Calculated properties

We ran DFT (PBEsol) on K2CuAs (Cmcm) (1.5 GPa) and found that its volume is 25.6 Å³ per atom.